Computed values

We ran HISS on rhombohedral Pb2HgSn2S5 (R-3m) and found that its calculated energy band gap is 0.76 eV.